Hf2TiPd2Ni2P4 (Pm), at 8 GPa / r2SCAN meta-GGA / volume 14.4 Å³/atom